Computed values

According to vdW-DF2, rhombohedral Al4C5Zr2 [R-3m, no. 166] has a near-Fermi-level density of states (DOS, window half-width ≈ 0.4 eV) of 0.164 states/eV per atom.

According to DFT-r2SCAN, monoclinic F6In2Ti [C2/m, no. 12] has a reflectivity R(λ = 589 nm) of 14.63 %, a refractive index at 589 nm of 2.179, a 589 nm extinction coefficient of 0.323, a refractive index at 193 nm of 1.488 and a 193 nm extinction coefficient of 1.535.

At the DFT-r2SCAN level, trigonal AlCu2GaO4 [P-3m1, no. 164] (+0.8% isotropic strain within the (0001) plane) shows an average electron effective mass of 0.56 m_e.

According to DFT-HSE06, orthorhombic Au2GeO4Sr [I222, no. 23] (uniaxial [010] strain of -1%) has a unit-cell parameter a of 5.722 Å, a b of 6.551 Å, a lattice constant c of 7.218 Å, a mass per unit volume of 7.587 g cm⁻³, an average nearest-neighbour interatomic distance of 1.940 Å and a minimum first-shell distance around Au of 2.056 Å.

According to PET-OMat-S (machine-learned potential), trigonal Ir2Pt [P-3m1, no. 164] has an elastic stiffness constant C44 of 122.6 GPa, a ν (Hill average) of 0.303, a longitudinal wave velocity of the polycrystalline aggregate of 4.706 km/s, a polycrystalline shear wave velocity of 2.503 km/s and a Debye temperature from elastic wave velocities of 338.6 K.

As measured, unstrained GaAs (F-43m) has a band gap of 1.43 eV (bulk). According to r²SCAN+D4, 2H-gallium monoarsenide (sheared by +5.4% between the [0001] and [1-100] axes) has a theoretical minimum vertical band gap of 0.918 eV.

At the DFT (LDA) level, hexagonal Ir3Mo2Ni3 [P-6m2, no. 187] (remark: doubtful: it includes the strain energy of another functional's geometry) shows a heat of formation of -0.20 eV per atom.

According to DFT-r2SCAN, trigonal GeHfO8Si2 [P3, no. 143] (-0.8% isotropic strain within the (0001) plane) has a (0001) out-of-plane strain of 0.234 %.

According to AM05, tetragonal Ag6Si [P4/mmm, no. 123] has a heat of formation of 0.10 eV per atom.

According to PET-OMat-S (machine-learned potential), tetragonal P2Rh2Y [P4/nmm, no. 129] has an atomic volume of 16.1 Å³ per atom.

At the DFT-PBEsol level, Zr4RhFe [I422] shows a heat of formation of -0.36 eV per atom.

At the DFT-PBEsol level, trigonal diiron silicide [P-3m1, no. 164] (+1% isotropic strain within the (0001) plane) shows a (0001) out-of-plane strain of -0.592 %.

At the DFT-r2SCAN level, rhombohedral Al4As4B3P3 [R3m, no. 160] (+1.5% [0001] uniaxial strain, lateral dimensions fixed) shows an average electron effective mass of 0.32 m_e.

According to HSE06+BSE, cubic AlF6La [Fm-3m, no. 225] (remark: doubtful) has a binding energy E_bind of the lowest momentum-direct exciton of 2.871 eV, a first bright exciton energy EX of 6.571 eV and a refractive index n at 589 nm with electron-hole interaction of 1.417.

According to r²SCAN50, cubic calcium monotelluride [Pm-3m, no. 221] (at 0.5 gigapascals) has a theoretical minimum vertical band gap of 2.459 eV.

At the v2-sregTM level, Pt4Ni5 [C2/m] (no spin) shows a near-Fermi-level density of states (DOS, window half-width ≈ 0.4 eV) of 1.848 states/eV per atom.

At the DFT-HSE06 level, monoclinic Al2K2S3Te [C2, no. 5] shows an atomic volume of 28.3 Å³ per atom.

According to DFT-r2SCAN, rhombohedral Cd6MgS7 [R3m, no. 160] has an atomic volume of 25.0 Å³ per atom.

According to DFT-PBEsol, In5GaAlAs7 [R3m] has an atomic volume of 21.4 Å³ per atom.

According to EAM (force field), tetragonal AlCu3Ni [I4mm, no. 107] (at 5 gigapascals) (remark: doubtful: it relaxed to a cell whose proportions differ from the given one's by over 8%) has an atomic volume of 12.3 Å³ per atom.

According to LAK, Pb6S2SeTe3 [C2/m] (remark: doubtful) has an average electron effective mass of 0.18 m_e.

At the DFT-PBEsol level, Pd2AgSb [P4/mmm] shows a heat of formation of -0.25 eV per atom.

According to PET-MAD-S 1.6+D3(BJ) (machine-learned potential), monoclinic Se4TeZr [C2/m, no. 12] (remark: without LO-TO splitting) has a highest optical phonon frequency at Γ of 239 cm⁻¹.

According to DFT-HSE06, rhombohedral Ni4Ti [R-3m, no. 166] (remark: doubtful: the cell isn't fully relaxed) has a near-Fermi-level density of states (DOS, window half-width ≈ 0.2 eV) of 0.469 states/eV per atom, a spin polarization near EF of -6.65 % and a highest spin magnetic moment among all atomic sites of 0.964 μB.